r²SCAN+rVV10 run on Fe4SnSe3S2 (P21/m) finished: crystal density = 4.97 g cm⁻³, energy above the convex hull of competing phases = 61 meV per atom, E_coh = 4.14 eV/atom, electronic DOS g(E_F) = 0.11 per eV per atom
r2SCAN meta-GGA run on tetragonal Zr3CoZn (P4/mmm) finished: crystal density = 7.02 g cm⁻³, energy above the convex hull of competing phases = 15 meV per atom, E_coh = 4.90 eV/atom, electronic DOS g(E_F) = 0.78 per eV per atom
r²SCAN+rVV10 run on NbSn2Bi (C2/m) finished: crystal density = 8.94 g cm⁻³, energy above the convex hull of competing phases = 131 meV per atom, E_coh = 4.05 eV/atom, electronic DOS g(E_F) = 0.53 per eV per atom
r2SCAN meta-GGA run on rhombohedral MnTcO3 (R3c) finished: crystal density = 6.09 g cm⁻³, energy above the convex hull of competing phases = 35 meV per atom, E_coh = 5.37 eV/atom